Compound & Symmetry & Method & Remark & Energy relative to the composition-weighted average of YTe2 and YSe2 in their P4/nmm forms [meV/atom] \\
\hline
Y4Te5Se3 & Fmm2 & GGA-PBEsol & doubtful: the cell and its end members may not have kept one structure & 32.64 \\